Calculated properties

## β-Ga2O3, O monovacancy paired with a Mg dopant on a Ga site (V_{O}–Mg_{Ga}), lowest-energy configuration for each charge state
DFT (r2SCAN) results
remark: not checked against measurements
lowest principal value of the force dipole tensor at defect charge q = -1, Fermi level at the top of the valence band (positive when it dilates the crystal): -6.9 eV
middle principal elastic dipole moment at charge -1, Fermi level at VBM (sign convention: positive expands the crystal): 1.2 eV
P_max(q = -1, EF = E_VBM), largest eigenvalue of the elastic dipole tensor (positive = expansion): 2.9 eV

## aqueous conversion of [Cu(NO3)2(H2O)4] (octahedral, doublet, ligand bound by 2 O) to [Cu(NO3)2(H2O)3] (square pyramidal, doublet, ligand bound by 2 O), balanced by liquid water; ligand, in any protonation state: nitrate
PBE0-D3(BJ)/SMD//B3LYP-D4 with no outer waters results
remark: not checked against measurements
ΔG⦵ at 25 °C: -8.0 kJ/mol